* wurtzite AlN with Zn on 16.7% of the cation sites and Hf on 16.7% of the cation sites, (0001) film at +2% biaxial strain, one quasi-random Al32Zn8Hf8N48 cell: r²SCAN+rVV10 effective coordination of N atoms 3.8, mean bond length of nitrogen atoms 1.952 Å